DFT results

With MACE-MPA-0 (machine-learned potential), we obtain for Cs2AgCl (R3m) a minimum optical phonon frequency ω_min at the Γ point (imaginary modes negative) of 36.39 cm⁻¹. Calculations on 15R-ZnS (+3.6% uniaxial strain parallel to [112̄0]) with PBEsol yield a minimum optical phonon frequency ω_min at the Γ point (imaginary modes negative) of 47.10 cm⁻¹, an average ε_∞ of 6.059 and a mean long-wavelength refractive index of 2.462. Experiment gives unstrained ZnS (phase not stated) an electronic permittivity of 5.07 (square of refractive index, labelled sodium D line) and a refractive index of 2.4 (approximate). Calculations on Hg4Zn2S3Se3 (P3m1) (-2.25% biaxial strain in the (0001) plane, other dimensions held) with Stillinger-Weber (force field) yield a minimum optical phonon frequency ω_min at the Γ point (imaginary modes negative) of 26.93 cm⁻¹. With rev-vdW-DF2, we obtain for trigonal HfSn₂O₆ (#162) a minimum optical phonon frequency ω_min at the Γ point (imaginary modes negative) of 96.21 cm⁻¹. Calculations on BaCaAs2 (P-6m2) with HSE06 yield a minimum optical phonon frequency ω_min at the Γ point (imaginary modes negative) of 99.95 cm⁻¹. With r2SCAN, we obtain for monoclinic ordered K₂Se₀.₅S₂.₅ (#8) a minimum optical phonon frequency ω_min at the Γ point (imaginary modes negative) of 64.24 cm⁻¹, an average ε_∞ of 4.003 and a mean long-wavelength refractive index of 2.001. With PBEsol, we obtain for hexagonal VZn₃ (#194) a minimum optical phonon frequency ω_min at the Γ point (imaginary modes negative) of 109.6 cm⁻¹. Calculations on tetragonal Zr₂Al (#140) with r2SCAN yield a minimum optical phonon frequency ω_min at the Γ point (imaginary modes negative) of 102.9 cm⁻¹. With HSE06, we obtain for trigonal V₂Fe (#164) (7.5 GPa) a minimum optical phonon frequency ω_min at the Γ point (imaginary modes negative) of 274.0 cm⁻¹. With PBEsol, we obtain for orthorhombic Ti₂WSi₆ (#21) a minimum optical phonon frequency ω_min at the Γ point (imaginary modes negative) of 122.9 cm⁻¹. Calculations on orthorhombic Cu₂HgSnSe₂Te₂ (#42) (+1% uniaxial strain parallel to [010]) with PBEsol yield a minimum optical phonon frequency ω_min at the Γ point (imaginary modes negative) of 33.01 cm⁻¹. With PBEsol, we obtain for monoclinic HfO2 (P21/c) (at 2 GPa) a minimum optical phonon frequency ω_min at the Γ point (imaginary modes negative) of 123.9 cm⁻¹, an average lattice thermal conductivity at 300 K of 13.32 W/(m·K) and an isotopically pure lattice thermal conductivity κ_pure at 300 K, averaged over x, y and z of 13.38 W/(m·K). As measured, HfO2 (monoclinic, P21/c) at ambient pressure has a thermal conductivity of 1.14 W/(m K). Calculations on tetragonal PbS₂ (#140) with MACE-MPA-0 (machine-learned potential) yield a minimum optical phonon frequency ω_min at the Γ point (imaginary modes negative) of 31.76 cm⁻¹. With SevenNet-l3i5 (machine-learned potential), we obtain for rhombohedral BaSrPtZn (#160) a minimum optical phonon frequency ω_min at the Γ point (imaginary modes negative) of 52.14 cm⁻¹. Calculations on hexagonal InScAu₂Si₂ (#187) with r2SCAN yield a minimum optical phonon frequency ω_min at the Γ point (imaginary modes negative) of 72.45 cm⁻¹. With PBEsol, we obtain for cubic ScAgPb (#216) a minimum optical phonon frequency ω_min at the Γ point (imaginary modes negative) of 137.2 cm⁻¹.